First-principles data

| formula | case | method | remark | result |
|---|---|---|---|---|
| fcc Rh(111) / 1 atomic plane of hcp Ti(0001) / fcc Rh(111) junction | listed from the bottom up, matched at 16:13:16 surface cells, strained by up to 1%, each crystal's close-packed rows turned from the last one's by 14° then 14°, the two leads twinned | r2SCAN | an idealized interface | interlayer separation d (lower Rh/Ti) 2.06 Å; Rh–Ti distance of closest approach between the Ti interlayer and the Rh beneath it 2.30 Å |
| W2N (fcc metal with ordered N in half of its octahedral holes)(001) / bcc Mo(110) junction | listed from the bottom up, matched at 3:8 surface cells, strained by up to 2%, each crystal's close-packed rows turned from the last one's by 8° | r2SCAN | an idealized interface; a lower structure may exist | interlayer spacing (between the lower W2N and the upper Mo) 2.67 Å; minimum interatomic distance d_min(N–Mo) from the lower W₂N slab to the upper Mo slab 3.49 Å; minimum interatomic distance d_min(W–Mo) from the lower W₂N slab to the upper Mo slab 2.73 Å |
| CsCl-type RuAl(110) / 4 atomic planes of bcc W(110) / CsCl-type RuAl(110) junction | listed from the bottom up, matched at 2:4:2 surface cells, strained by up to 3.9%, close-packed rows parallel | r2SCAN | an idealized interface | interlayer spacing (between the lower RuAl and the W) 2.22 Å; d_min(Al–W) between the lower RuAl and the W layer 2.78 Å; d_min(Ru–W) between the lower RuAl and the W layer 2.61 Å |
| MnP-type NiSi(010) / 4 atomic planes of hcp Ru(0001) / MnP-type NiSi(010) junction | listed from the bottom up, matched at 3:13:3 surface cells, strained by up to 2.8%, each crystal's close-packed rows turned from the last one's by 3° then 3° | r2SCAN | an idealized interface; a lower structure may exist | interlayer spacing (between the Ru and the upper NiSi) 2.07 Å; min. interfacial d(Ru-Si) (Ru layer to top NiSi) 2.36 Å; min. interfacial d(Ru-Ni) (Ru layer to top NiSi) 2.46 Å |
| hcp Ru(0001) / 7 atomic planes of Ta-terminated WC-type TaN(0001) / hcp Ru(0001) junction | listed from the bottom up, matched at 16:13:16 surface cells, strained by up to 1.4%, each crystal's close-packed rows turned from the last one's by 14° then 14° | r2SCAN | an idealized interface | lower-interface interlayer spacing, Ru–TaN 2.30 Å; closest Ru-N approach between the lower Ru and the TaN 3.75 Å; closest Ru-Ta approach between the lower Ru and the TaN 2.50 Å |
| hcp Ru(0001) / one sheet of graphene / CsCl-type NiAl(110) junction | listed from the bottom up, matched at 15:18:8 surface cells, strained by up to 2.6%, each crystal's close-packed rows turned from the last one's by 18° then 19°, taking the sheet's zigzag rows | r2SCAN+rVV10 | an idealized interface; a lower structure may exist | interlayer spacing (between the lower Ru and the graphene) 2.32 Å; shortest Ru-C distance (between the lower Ru and the graphene) 2.23 Å |
| fcc Cu(111)/N-terminated rocksalt TaN(111)/fcc Cu(111) heterostructure with a TaN thickness of 7 atomic planes | listed from the bottom up, matched at 13:9:13 surface cells, strained by up to 1.5%, each crystal's close-packed rows turned from the last one's by 14° then 14°, the two leads aligned | r2SCAN | an idealized interface; a layer is distorted or partly rebuilt | lower-interface interlayer spacing, Cu–TaN 1.86 Å; closest Cu-N approach between the lower Cu and the TaN 1.97 Å; closest Cu-Ta approach between the lower Cu and the TaN 2.96 Å |
| the Al-terminated θ-CuAl2(110) / 1 atomic plane of rock-salt TiN(001) / Al-terminated θ-CuAl2(110) junction | listed from the bottom up, matched at 5:12:5 surface cells, strained by up to 2.8%, each crystal's close-packed rows turned from the last one's by 16° then 16° | r2SCAN | an idealized interface | layer spacing where TiN meets the upper CuAl₂ slab 2.25 Å; minimum N-Al distance at the interface between the TiN and the upper CuAl₂ 1.93 Å; minimum N-Cu distance at the interface between the TiN and the upper CuAl₂ 2.11 Å; minimum Ti-Al distance at the interface between the TiN and the upper CuAl₂ 2.70 Å; minimum Ti-Cu distance at the interface between the TiN and the upper CuAl₂ 2.67 Å |
| the D023 Al3Zr(114) / 7 atomic planes of N-terminated rock-salt TiN(111) / D023 Al3Zr(114) junction | listed from the bottom up, matched at 1:8:1 surface cells, strained by up to 3.6%, close-packed rows parallel, the two leads aligned | r2SCAN | an idealized interface | interface distance d_int between TiN and the bottom Al₃Zr 1.19 Å; shortest Al–N interatomic distance at the lower Al₃Zr/TiN interface 1.98 Å; shortest Al–Ti interatomic distance at the lower Al₃Zr/TiN interface 2.95 Å; shortest Zr–N interatomic distance at the lower Al₃Zr/TiN interface 2.21 Å; shortest Zr–Ti interatomic distance at the lower Al₃Zr/TiN interface 3.11 Å |
| D513 Ni2Al3(11-20) / 4 atomic planes of hcp Ru(0001) / D513 Ni2Al3(11-20) junction | listed from the bottom up, matched at 2:11:2 surface cells, strained by up to 3%, each crystal's close-packed rows turned from the last one's by 2° then 2° | r2SCAN | an idealized interface | interlayer spacing (between the lower Ni2Al3 and the Ru) 2.17 Å; d_min(Al–Ru) between the lower Ni₂Al₃ and the Ru layer 2.52 Å; d_min(Ni–Ru) between the lower Ni₂Al₃ and the Ru layer 2.49 Å |
| fcc Ir(111) / L10 TiAl(101) junction | listed from the bottom up, matched at 4:2 surface cells, strained by up to 2.5%, close-packed rows parallel | r2SCAN | an idealized interface | interplanar distance across the Ir/TiAl interface (Ir lower, TiAl upper) 2.09 Å; shortest cross-interface Ir-Al distance, bottom Ir to top TiAl 2.57 Å; shortest cross-interface Ir-Ti distance, bottom Ir to top TiAl 2.63 Å |
| Al-terminated θ-CuAl2(110) / 4 atomic planes of hcp Ru(0001) / Al-terminated θ-CuAl2(110) junction | listed from the bottom up, matched at 1:3:1 surface cells, strained by up to 3.1%, close-packed rows parallel | r2SCAN | an idealized interface | interlayer spacing (between the Ru and the upper CuAl2) 1.77 Å; min. interfacial d(Ru-Al) (Ru layer to top CuAl₂) 2.45 Å; min. interfacial d(Ru-Cu) (Ru layer to top CuAl₂) 2.65 Å |
| fcc-Cu(111)/bcc-W(110) (2 ML)/fcc-Cu(111) junction | listed from the bottom up, matched at 9:7:9 surface cells, strained by up to 1.7%, each crystal's close-packed rows turned from the last one's by 7° then 7°, the two leads aligned | r2SCAN | an idealized interface | interplanar spacing across the interface between W and the upper Cu 2.25 Å; shortest W–Cu bond length at the upper W/Cu interface 2.62 Å |
| the fcc Rh(111) / 7 atomic planes of Ta-terminated WC-type TaN(0001) / fcc Rh(111) junction | listed from the bottom up, matched at 16:13:16 surface cells, strained by up to 1%, each crystal's close-packed rows turned from the last one's by 14° then 14°, the two leads twinned | r2SCAN | an idealized interface | lower-interface interlayer spacing, Rh–TaN 2.24 Å; closest Rh-N approach between the lower Rh and the TaN 3.63 Å; closest Rh-Ta approach between the lower Rh and the TaN 2.46 Å |
| the hcp Ru(0001) / 4 atomic planes of bcc Mo(110) / hcp Ru(0001) junction | listed from the bottom up, matched at 15:14:15 surface cells, strained by up to 1.8%, each crystal's close-packed rows turned from the last one's by 11° then 11° | r2SCAN | an idealized interface | interplanar spacing across the interface between Mo and the upper Ru 2.28 Å; shortest Mo–Ru bond length at the upper Mo/Ru interface 2.45 Å |
| Mo-terminated A15 Mo3Si(001) / 4 atomic planes of hcp Ru(0001) / Mo-terminated A15 Mo3Si(001) junction | listed from the bottom up, matched at 4:15:4 surface cells, strained by up to 1.4%, each crystal's close-packed rows turned from the last one's by 14° then 14° | r2SCAN | an idealized interface | interlayer spacing (between the lower Mo3Si and the Ru) 1.72 Å; d_min(Si–Ru) between the lower Mo₃Si and the Ru layer 2.44 Å; d_min(Mo–Ru) between the lower Mo₃Si and the Ru layer 2.25 Å |
| face-centred cubic Al(111) contact with a 4-atomic-layer hexagonal close-packed Ru(0001) interlayer | listed from the bottom up, strained by up to 3%, close-packed rows parallel, the two leads aligned | r2SCAN | an idealized interface | interlayer separation d (lower Al/Ru) 2.02 Å; Al–Ru distance of closest approach between the Ru interlayer and the Al beneath it 2.58 Å |
| fcc Cu(111) / bcc Mo(110) junction | listed from the bottom up, matched at 11:9 surface cells, strained by up to 1%, each crystal's close-packed rows turned from the last one's by 5° | r2SCAN | an idealized interface | interfacial separation between the underlying Cu and the overlying Mo 2.26 Å; smallest nearest-neighbour Cu–Mo separation between the lower copper and upper molybdenum crystals 2.64 Å |
| the fcc Cu(111) / Ta-terminated CuAl2-type Ta2Si(110) junction | listed from the bottom up, matched at 4:1 surface cells, strained by up to 0.2%, each crystal's close-packed rows turned from the last one's by 29° | r2SCAN | an idealized interface; a lower structure may exist | interplanar distance across the Cu/Ta₂Si interface (Cu lower, Ta₂Si upper) 0.98 Å; shortest cross-interface Cu-Si distance, bottom Cu to top Ta₂Si 2.34 Å; shortest cross-interface Cu-Ta distance, bottom Cu to top Ta₂Si 2.76 Å |
| Ru(0001)/TiN(111)(7 atomic planes, N-terminated, rock salt)/Ru(0001), with hcp Ru on both sides | listed from the bottom up, matched at 9:7:9 surface cells, strained by up to 1.6%, each crystal's close-packed rows turned from the last one's by 19° then 19° | r2SCAN | an idealized interface | lower-interface interlayer spacing, Ru–TiN 1.77 Å; closest Ru-N approach between the lower Ru and the TiN 2.00 Å; closest Ru-Ti approach between the lower Ru and the TiN 2.83 Å |
| L12 Al3Sc(111) / 2 atomic planes of rock-salt TiN(001) / L12 Al3Sc(111) junction | listed from the bottom up, matched at 3:10:3 surface cells, strained by up to 2.3%, close-packed rows parallel, the two leads aligned | r2SCAN | an idealized interface | layer spacing where TiN meets the upper Al₃Sc slab 2.58 Å; minimum N-Al distance at the interface between the TiN and the upper Al₃Sc 2.12 Å; minimum N-Sc distance at the interface between the TiN and the upper Al₃Sc 2.38 Å; minimum Ti-Al distance at the interface between the TiN and the upper Al₃Sc 2.78 Å; minimum Ti-Sc distance at the interface between the TiN and the upper Al₃Sc 3.04 Å |
| C40 NbSi2(0001) / 7 atomic planes of Ta-terminated rock-salt TaN(111) / C40 NbSi2(0001) junction | listed from the bottom up, matched at 3:7:3 surface cells, strained by up to 0.6%, each crystal's close-packed rows turned from the last one's by 17° then 17° | r2SCAN | an idealized interface | interface distance d_int between TaN and the bottom NbSi₂ 2.30 Å; shortest Si–N interatomic distance at the lower NbSi₂/TaN interface 3.56 Å; shortest Si–Ta interatomic distance at the lower NbSi₂/TaN interface 2.47 Å; shortest Nb–N interatomic distance at the lower NbSi₂/TaN interface 3.74 Å; shortest Nb–Ta interatomic distance at the lower NbSi₂/TaN interface 2.69 Å |
| junction of (110)-oriented bcc V with (111)-oriented fcc Cu | listed from the bottom up, matched at 5:6 surface cells, strained by up to 1.9%, each crystal's close-packed rows turned from the last one's by 19° | r2SCAN | an idealized interface | interfacial separation between the underlying V and the overlying Cu 2.25 Å; smallest nearest-neighbour V–Cu separation between the lower vanadium and upper copper crystals 2.44 Å |
| bcc Ta(110) / L12 Al3Sc(111) junction | listed from the bottom up, matched at 23:6 surface cells, strained by up to 1.9%, each crystal's close-packed rows turned from the last one's by 9° | r2SCAN | an idealized interface | interplanar distance across the Ta/Al₃Sc interface (Ta lower, Al₃Sc upper) 2.42 Å; shortest cross-interface Ta-Al distance, bottom Ta to top Al₃Sc 2.64 Å; shortest cross-interface Ta-Sc distance, bottom Ta to top Al₃Sc 2.75 Å |